## BiI (bismuth monoiodide) [F-43m]
r2SCAN+rVV10 results
density of states within about 0.2 eV of the Fermi level: 1.221 states/eV per atom
mean Fermi velocity: 3.693 10⁵ m/s
energy relative to the C2/m structure: 1051 meV/atom

## GeSi3 [Imm2], +1.5% biaxial strain in the (010) plane
DFT (r2SCAN) results
lowest optical phonon at the zone centre (negative if imaginary): 90.34 cm⁻¹

## ZrMoS4 [P-6m2], +1.5% uniaxial strain along [11-20]
DFT (r2SCAN) results
calculated band gap: 0.00 eV

## PbZnAsI [Pmm2]
PBE+D3(BJ) results
volume: 34.2 Å³/atom

## GeSn2N4 [Pm]
DFT-PBEsol results
mean electron mass: 0.14 m_e

## GeGa2Te4 [R-3m], -1.5% uniaxial strain along [0001]
rev-vdW-DF2 results
volume: 26.8 Å³/atom

## AgCuBr2 [P3m1], +1% biaxial strain in the (0001) plane
GFN1-xTB (tight binding) results
volume: 28.0 Å³/atom

## Ba2Mn2Sb3Bi [Immm]
DFT-PBE results
net moment: 0.00 μB/atom